Computed values

- WTiC (Pna21), -0.75% biaxial strain in the (001) plane: DFT-PBE maximum distance from W to its first-shell neighbors 2.121 Å, out-of-plane strain normal to (001) 0.580 %
- In2O (Pn-3m), at 2 GPa: DFT-r2SCAN atomic volume 20.6 Å^3/atom
- Mn₃Rh₂Al₃ (P-6m2, no. 187): SevenNet-0 (machine-learned potential) atomic volume 15.4 Å^3/atom
- silicon(IV) oxide (C2/c, no. 15), uniaxially strained by +3% along [001]: DFT-PBE unit-cell parameter a 8.872 Å, cell length b 5.057 Å, cell parameter along the c axis 9.227 Å, volumetric mass density 2.067 g/cm³, average distance from each atom to its closest neighbor 1.624 Å, shortest O–neighbor distance in the first coordination shell 1.621 Å; vs experiment: unstrained SiO2 (amorphous, fused quartz glass): density = 2.2 g/cm³ (293 K)